Calculated properties

Compound, Case, Method, Remark, Result
O interstitial at the coincidence-lattice interface between RuAl(110) and Ti(0001), "area per solute 1.26 nm², surface cell ratio 10:18, relative rotation 5.3°, residual Ti strain -2.2% / -4.2%", GGA-PBEsol, "not checked against measurements; an idealized interface, with no sites tried inside the Ti; a lower, rearranged form isn't counted", "E_seg,min (bulk interstitial reference in RuAl, negative = bound) -3.71 eV"
interstitial H at the RuAl(110)/Si-terminated 3C-SiC(111) interface, "minimum-energy interstitial site, 1 solute atom/1.64 nm², supercell matching 13:20 surface cells, rotation θ = 16.1°, ε(SiC) = 0.8%, -1.3%", r²SCAN, "not checked against measurements; an idealized interface, with no sites tried inside the SiC", E_segr vs interstitial solute in bulk RuAl (<0 = bound) -0.71 eV
O interstitial at the Σ3 (111)[1-10] symmetric tilt grain boundary in CsCl-type RuAl, one impurity atom per 0.62 nm², r²SCAN, not checked against measurements, "E_seg,min (bulk interstitial reference in RuAl, negative = bound) -0.62 eV"
interstitial hydrogen at the coincidence boundary between RuAl(110) and the Ta-terminated (0001) surface of WC-type TaN, "one impurity atom per 1.51 nm², near-coincidence match of 6:10 surface cells, in-plane rotation 24.7°, misfit accommodated by straining TaN 1.6% and -0.5%", GGA-PBEsol, "not checked against measurements; an idealized interface, with no sites tried inside the TaN", "E_seg,min (bulk interstitial reference in RuAl, negative = bound) -0.46 eV"
interstitial N at the coincidence interface of RuAl(110) with N-terminated TiN(111), "one impurity atom per 1.64 nm², near-coincidence match of 13:21 surface cells, in-plane rotation 11.3°, misfit accommodated by straining TiN 1.7% and -1.2%", GGA-PBEsol, "not checked against measurements; an idealized interface, with no sites tried inside the TiN", "E_seg,min (bulk interstitial reference in RuAl, negative = bound) -0.25 eV"